First-principles data

## Pca2_1 HfO2 (110) slab in vacuum (8 cation layers), polar axis c, bare
HSE06 on r²SCAN+rVV10 geometries results
remark: not checked against measurements; the k-mesh can miss a band edge
electron affinity (from the bulk band edge, mean of both faces): 0.74 eV

## a free-standing (001) film of 6 cation layers cut from monoclinic (P21/c) ZrO2, with 1 H2O taken up on each face per 27 Å² cell
one-shot HSE06 on r²SCAN+rVV10 orbitals and geometries results
remark: not checked against measurements; sensitive to the arrangement of H; the k-mesh can miss a band edge
electron affinity (from the bulk band edge, mean of both faces): 2.49 eV

## Pca2_1 Hf0.5Zr0.5O2 (101) slab in vacuum (8 cation layers), polar axis c, Hf and Zr in alternate planes, with 1 × (O replaced by 2 F) on each face per 37 Å² cell
r²SCAN+rVV10 results
remark: not checked against measurements; it may have no barrier to the lower form; only metastable; the k-mesh can miss a band edge
electron affinity (from the bulk band edge, polarization's positive face): 3.00 eV
electron affinity (from the bulk band edge, polarization's negative face): 4.86 eV

## a free-standing (101) film of 4 cation layers cut from rutile (P42/mnm) TiO2, bare
r²SCAN+rVV10 results
remark: not checked against measurements; the k-mesh can miss a band edge
electron affinity (from the bulk band edge, mean of both faces): 4.69 eV